- bare bixbyite Y2O3(111), surface Y atom (bonded to 5 O, and to Cl of the adsorbate; 0.9 Å below the adsorbate-free surface's top heavy atom; one of 3 alike) beside reacted HCl (split into Cl (on Y) and H (on O)), coverage 0.52 per nm²: r2SCAN+rVV10 (remark: other products may be lower) distance from Y to its nearest bonded O neighbour 2.18 Å, longest Y–O bond 2.36 Å, surface–adsorbate Y–Cl bond length 2.93 Å